| Crystal | Space group | Case | Method | Remark | Result |
|---|---|---|---|---|---|
| non-crystalline Ga-Zn oxide of metal composition Ga:Zn = 1:1 | - | O atom (of a hydroxyl; neighbours Ga at 1.88 Å (which has 5 O), Zn at 2.02 Å (4 O); H at 0.994 Å; 0.99 Å from the defect) at interstitial H (charge +1; as a hydroxyl; nearest metals Zn at 2.2 Å, Ga at 2.3 Å, Zn at 2.4 Å, Zn at 2.6 Å and Ga at 2.6 Å) | r2SCAN with a full core hole | such values missed their lab check; a learned potential made the glass | E_onset(with defect) − E_onset(without defect) for the same atom's O K-edge absorption 1.80 eV; O K-edge absorption centroid shift relative to the same atom without the defect 0.81 eV |
| zinc blende SiGe | - | germanium divacancy (VGe–VGe), ordered-alloy cell, N↑ − N↓ equivalent to 1 μB with defect charge -1 and 0 μB with defect charge -2 | r2SCAN meta-GGA | the same atoms are lower as another defect; this method missed its lab check | (-1/-2) CTL above the VBM 0.47 eV; (-1/-2) CTL below the CBM 0.31 eV |
| non-crystalline Ga-Zn oxide of metal composition Ga:Zn = 1:2 | - | O atom (bonded to 2 Ga and 1 Zn; 3.54 Å from the defect) at interstitial H (charge -1; as a hydroxyl; nearest metals Zn at 2.4 Å, Zn at 2.6 Å, Zn at 2.6 Å, Zn at 2.6 Å and Zn at 2.7 Å) | LAK on r2SCAN geometries | such values missed their lab check; a learned potential made the glass; metals trap two of the electrons, and in HSE06 such forms are almost never as stable as charge +1; includes a lasting rearrangement of the glass | ¹⁷O quadrupolar coupling constant C_Q 4.44 MHz |
| α-Al2O3 | R-3c | Ca on Al's site next to Zr on Al's site, charge +1, spin 1/2, about C1 symmetry, nucleus: Al with 6 O at 1.80 to 2.01 Å, 1.97 Å from the atom with the most spin | r2SCAN on HSE06 geometries | the isotropic part lacks core polarization | ²⁷Al isotropic hyperfine coupling constant -13.6 MHz; ²⁷Al anisotropic hyperfine constant b (A∥ = a + 2b) -0.53 MHz |
| lone indium (In) atom on free-standing pristine monolayer 1H-WSe₂, lattice stretched 6% in both in-plane directions | - | at the top of the penetration barrier | r2SCAN+rVV10 | - | distance from the sheet's mid-plane 2.04 angstrom; electrons lost by In according to Bader charge analysis 0.72 e; local magnetic moment on the In atom from Hirshfeld partitioning 0.18 μ_B; net spin magnetization 1 μ_B; shortest In–Se distance d_min 2.56 angstrom; shortest In–W distance d_min 3.04 angstrom |
| adsorbate-free Ru (0001) facet | - | intact adsorbed COS, θ = 0.99 nm⁻² | r2SCAN on r2SCAN+rVV10 geometries | at best metastable, as a reacted form is lower | electron work function (EWF) with adsorbate 4.68 eV |
| monoclinic ZrO₂ | - | pair made of Ti substituting for Zr and N substituting for O (TiZr–NO), charge state 0, total spin 1/2, O site with CN = 3 (avg. O–Zr 2.09 Å), point group ≈ C1 | PBEsol on HSE06 geometries | this charge is never the stable one | sum of N atomic spin populations 0.75 electrons; sum of O atomic spin populations 0.26 electrons; sum of Ti atomic spin populations -0.02 electrons; sum of Zr atomic spin populations 0.00 electrons |
| Ir(hfac)(CO)₂* → Ir(CF₃C(O)CC(CF₃)O)(CO)₂* + H* on Ir(211) with 7.7 O atoms nm⁻² preadsorbed | - | 1.82 nm² cell, hfac: hexafluoroacetylacetonate | optB88-vdW//rev-vdW-DF2 | the same calculation in rev-vdW-DF2 missed its lab check on clean surfaces' barriers; the barrier may be far too high, as the path may not begin at the reactant's lowest pose | barrier height from the adsorbed reactant to the transition state 2.99 eV; transition-state energy relative to the gas-phase reactant 1.35 eV |
| rutile TiO2 with 1 V for Ti and 1 N for O in 16 formula units | - | lowest arrangement found, stress-free, space group Cm, the ideal rutile cell's axes a ≤ b | DFT-LDA | not checked against measurements | length of lattice vector a 4.554 angstrom; cell length b 4.554 angstrom; unit-cell edge length c 2.916 angstrom; formula unit volume Vfu 30.24 Å³; maximum angular distortion of the unit cell from 90° 0.3 degrees |
| F-for-Se substitution in suspended single-layer GeSe with puckered (phosphorene-like) structure | - | - | r2SCAN+rVV10 | the same atoms are lower as another defect; such values missed their lab check | (0/-1) CTL above the VBM 0.76 eV; (0/-1) CTL below the CBM 0.85 eV; ε(0/-1) vs. vacuum -4.23 eV |
| wurtzite Ga₀.₆₇Sc₀.₃₃N(0001) capacitor with Ti-terminated TiB₂(0001) electrodes under short-circuit boundary conditions | - | 8 cation planes thick, ordered alloy with zigzag chains of the rarer cation, AlB2-type TiB2 strained to fit the film, single domain, planes counted from the interface that the polarization points away from | r2SCAN+rVV10 | not checked against measurements; the electrode is strained by up to 5.3%; an interface reacted | polar cation–anion offset (out of plane, cation plane no. 1) 1.11 angstrom; polar cation–anion offset (out of plane, cation plane no. 2) 0.59 angstrom; polar cation–anion offset (out of plane, cation plane no. 3) 0.58 angstrom; polar cation–anion offset (out of plane, cation plane no. 4) 0.59 angstrom; polar cation–anion offset (out of plane, cation plane no. 5) 0.61 angstrom; polar cation–anion offset (out of plane, cation plane no. 6) 0.62 angstrom |
| slab model of the orthorhombic Pbcn Hf₀.₅Zr₀.₅O₂ (100) surface (free-standing, 6 cation layers) | - | indexing cell 4.9 × 5.7 × 5.2 Å, alternate-plane Hf/Zr order, substitution per face: 1 NH for O per 30 Å² | HSE06 on r2SCAN+rVV10 geometries | not checked against measurements; it may have no barrier to the lower form; sensitive to the arrangement of H; only metastable; the k-mesh can miss a band edge | bulk-referenced electron affinity (average of the two surfaces) 1.26 eV |
| wurtzite GaN | - | interstitial Be (Beᵢ), charge +2, C3v symmetry, local vibrational mode: the 2nd highest of 3, in a phonon gap | r2SCAN meta-GGA | - | fractional contribution to the mode kinetic energy from a Ga neighbour 2.27 Å away from the Be of the defect 0.03; tilt of the defect Be atom's oscillation direction away from the c-axis 1 degrees |
| O vacancy plus F close to the interface between monoclinic-phase HfO₂(001) and amorphous SiO₂ | - | 0.5 Å inside the m-HfO₂ layer, measured from interface 2 | HSE06 hybrid DFT | one site in one model | total spin magnetisation in charge state +1 0.00 μ_B; nearest-neighbor distance of the F atom, to Si, charge state +1 1.716 angstrom; IAO charge of the F atom, charge state +1 -0.49 e |
| amorphous InGaZnO₄ with a low mass density of 5.24 g cm⁻³ | - | O atom (bonded to 2 In and 1 Ga; 3.69 Å from the defect) at an O vacancy with one H 2.1 Å away (charge -1; as H on metal; the missing O was bonded to 2 Ga and 1 Zn; the metals nearest to the vacant site are Ga at 1.4 Å, Ga at 1.4 Å, Zn at 1.9 Å, Ga at 3.8 Å and In at 3.8 Å) | HSE06 on r2SCAN geometries | such values missed their lab check; a learned potential made the glass; metals trap two of the electrons, and in HSE06 such forms are almost never as stable as charge +1 | ¹⁷O quadrupolar coupling constant C_Q 5.52 MHz |
| hexagonal La2O3 | P-3m1 | Ir on La's site | HSE06 hybrid DFT | this charge state isn't settled | nearest-neighbour distance dNN of Ir (neighbour: O), charge +6 1.87 angstrom; Δr(Ir) from the lattice site, q = +6 0.55 angstrom; nearest-neighbour distance dNN of Ir (neighbour: O), charge +3 1.94 angstrom; Δr(Ir) from the lattice site, q = +3 0.25 angstrom; nearest-neighbour distance dNN of Ir (neighbour: O), charge +2 1.99 angstrom; Δr(Ir) from the lattice site, q = +2 0.27 angstrom |
| reaction Ta((CH3)3CN)(HN(CH3)2)(N(CH3)2)2(NH)* → Ta((CH3)3CN)(N(CH3)2)2(NH)* + HN(CH3)2* on N-terminated ε-TaN(10-11) | - | - | harmonic transition-state theory on optB88-vdW//rev-vdW-DF2 | the same calculation in rev-vdW-DF2 missed its lab check on barriers; only an estimate, as no saddle converged | log₁₀ of the forward rate constant kf (s⁻¹) at 200 °C 6.9; log₁₀ of the forward rate constant kf (s⁻¹) at 300 °C 8.0; log₁₀ of the forward rate constant kf (s⁻¹) at 400 °C 8.8; log10 of the reverse reaction rate per site in s⁻¹ at unit coverages and 300 °C -9.0 |
| B2 Nb1 | P6/mmm | bound O–vacancy pair, with the vacancy on the B site,, O in 1-fold B coordination | r2SCAN meta-GGA | not checked against measurements; the real crystal is probably full of vacancies, unlike this ideal one | binding energy Eb between the vacancy and the O interstitial (zero-point vibrations omitted, positive if binding is favourable) 1.00 eV; ZPE-corrected binding energy of interstitial oxygen to the vacancy (positive for attraction) 1.04 eV |
| wurtzite ZnO | P6₃mc | interstitial Pt (Ptᵢ) | HSE06 hybrid DFT | - | nearest-neighbour distance dNN of Pt (neighbour: O), charge +1 1.92 angstrom; nearest-neighbour distance dNN of Pt (neighbour: O), charge 0 1.99 angstrom |
| decomposition of SiH₃N(C(CH₃)(NCH(CH₃)₂))(CH(CH₃)₂)* into SiH₂N(C(CH₃)(NCH(CH₃)₂))(CH(CH₃)₂)* and H* on the Ni/Si termination of NiSi(010) (b < a < c axis convention) | - | - | optB88-vdW//rev-vdW-DF2 | the same calculation in rev-vdW-DF2 missed its lab check; a lower, chelated state may have been missed | barrier height from the adsorbed reactant to the transition state 0.05 eV |
| In-Ga-Zn oxide (amorphous, 2:3:1 metal atomic ratio) | - | Ga atom (bonded to 4 O; 2.50 Å from the defect) at interstitial H (charge -1; as H on metal; nearest metals Ga at 1.6 Å, Ga at 2.3 Å, Ga at 2.5 Å, Ga at 2.7 Å and Ga at 3.0 Å) | HSE06 on r2SCAN geometries | such values missed their lab check; a learned potential made the glass; usually not the lowest form at this charge | C_Q(⁷¹Ga) 20.4 MHz |
| gas-phase ligand exchange Pt(acac)2 + AlI3 → Pt(acac)I + Al(acac)I2 | - | acac: acetylacetonate | ωB97X-D3(BJ) | - | reacting Pt-O bond length in reactant 1 1.99 angstrom; MBO of the reacting Pt–O bond in reactant 1 1.21; Hirshfeld charge of Pt in the first reactant 0.34 e; separation between the Al and I atoms of the second reactant's reacting bond 2.43 angstrom; Mayer bond index for the Al-I bond that reacts in the second reactant 1.29; Hirshfeld charge on Al in the second reactant 0.35 e |
| clean InAs(111)B(2×2) slab | - | reaction Al(CH3)3(g) → Al(CH3)2* + CH3* (dissociative adsorption) at two atoms of one trimer (bare As and bare As), slab model with a 1.92 nm² lateral cell | transition-state theory on rev-vdW-DF2//r2SCAN+rVV10 | r2SCAN+rVV10 missed its lab check on barriers | log10 of the reaction rate per free site in s⁻¹ from the gas at 1 Torr and 400 °C -5.1; log10 of the reaction rate per free site in s⁻¹ from the gas at 1 Torr and 550 °C -4.1; log10 of the reaction rate per free site in s⁻¹ from the gas at 1 Torr and 700 °C -3.4; log10(k/s⁻¹) from the adsorbed state at 400 °C 3.1; log10(k/s⁻¹) from the adsorbed state at 550 °C 4.8; log10(k/s⁻¹) from the adsorbed state at 700 °C 6.0 |
| interstitial H near the interface of nitrided SiO2 on Si(110) | - | within amorphous SiO₂, 0.5 Å off interface 1, attached to 1 N in charge state q = +1, to 1 Si in charge state q = -1 | HSE06 hybrid DFT | one site in one model; a metastable level; the H stays a proton, with its electrons on the stack's own atoms; this method missed its lab check; includes rebonding | charge transition level above the Si VBM for -1 → 0, at the fixed geometry of the initial charge state 0.52 eV; relaxation energy after the vertical transition from charge -1 to 0 0.49 eV; ΔQ (0/-1) 6.8 amu^½ Å |